First-principles data

crystal  space group  case  theory  result
B2 CuPd  Pm-3m  -  HSE06  elastic stiffness constant C44 97.85 GPa; polycrystalline Poisson's ratio ν (Hill average) 0.353
Y2PdAu3Ga4  P-4m2  on the lattice of Y2PdCu3Ga4  PET-OMat-S (machine-learned potential)  elastic stiffness constant C44 52.70 GPa; polycrystalline Poisson's ratio ν (Hill average) 0.406; v_L (polycrystal) 4.384 km s⁻¹; S-wave velocity of the polycrystalline material 1.741 km s⁻¹; elastic Debye temperature θ_D 226.3 K
Mg₂Pb₄Se₅Te  P-3m1  -  PET-OMat-S (machine-learned potential)  elastic stiffness constant C44 33.35 GPa; polycrystalline Poisson's ratio ν (Hill average) 0.279; v_L (polycrystal) 3.371 km s⁻¹; S-wave velocity of the polycrystalline material 1.866 km s⁻¹; elastic Debye temperature θ_D 204.1 K
AlCo₄Nb₃  P4/mmm  -  MACE-MPA-0 (machine-learned potential)  elastic stiffness constant C44 81.37 GPa; polycrystalline Poisson's ratio ν (Hill average) 0.342; v_L (polycrystal) 6.074 km s⁻¹; S-wave velocity of the polycrystalline material 2.974 km s⁻¹; elastic Debye temperature θ_D 415.6 K
In₅RhLu  P4/mmm  -  MACE-MPA-0 (machine-learned potential)  elastic stiffness constant C44 36.12 GPa; polycrystalline Poisson's ratio ν (Hill average) 0.294; v_L (polycrystal) 3.633 km s⁻¹; S-wave velocity of the polycrystalline material 1.964 km s⁻¹; elastic Debye temperature θ_D 229.3 K
La3RuGa2Zn3  P-62m  -  PET-OMat-S (machine-learned potential)  elastic stiffness constant C44 39.55 GPa; polycrystalline Poisson's ratio ν (Hill average) 0.324; v_L (polycrystal) 3.399 km s⁻¹; S-wave velocity of the polycrystalline material 1.734 km s⁻¹; elastic Debye temperature θ_D 205.5 K
AgPdZrMg  F-43m  lattice parameters set to MgZrPdZn values  r²SCAN  elastic stiffness constant C44 49.47 GPa; polycrystalline Poisson's ratio ν (Hill average) 0.380; v_L (polycrystal) 4.931 km s⁻¹; S-wave velocity of the polycrystalline material 2.173 km s⁻¹; elastic Debye temperature θ_D 282.5 K
Cd6Zn2Se5Te3  P3m1  -  PET-MAD-S 1.6 (machine-learned potential)  elastic stiffness constant C44 12.10 GPa; polycrystalline Poisson's ratio ν (Hill average) 0.346; v_L (polycrystal) 3.442 km s⁻¹; S-wave velocity of the polycrystalline material 1.668 km s⁻¹; elastic Debye temperature θ_D 180.6 K
Zr3MoCN3  P4/mmm  -  MACE-MPA-0 (machine-learned potential)  elastic stiffness constant C44 116.7 GPa; polycrystalline Poisson's ratio ν (Hill average) 0.283; v_L (polycrystal) 8.035 km s⁻¹; S-wave velocity of the polycrystalline material 4.420 km s⁻¹; elastic Debye temperature θ_D 644.4 K
SnVGe  P3₁12  -  PET-OMat-S (machine-learned potential)  elastic stiffness constant C44 72.94 GPa; polycrystalline Poisson's ratio ν (Hill average) 0.273; v_L (polycrystal) 5.163 km s⁻¹; S-wave velocity of the polycrystalline material 2.884 km s⁻¹; elastic Debye temperature θ_D 369.8 K
Al₄Ag₂PtCo  P4mm  -  PBEsol  elastic stiffness constant C44 56.70 GPa; polycrystalline Poisson's ratio ν (Hill average) 0.363; v_L (polycrystal) 4.818 km s⁻¹; S-wave velocity of the polycrystalline material 2.237 km s⁻¹; elastic Debye temperature θ_D 308.4 K
LaGeBi₂  P4/mmm  -  r²SCAN  elastic stiffness constant C44 26.83 GPa; polycrystalline Poisson's ratio ν (Hill average) 0.338; v_L (polycrystal) 3.085 km s⁻¹; S-wave velocity of the polycrystalline material 1.526 km s⁻¹; elastic Debye temperature θ_D 167.2 K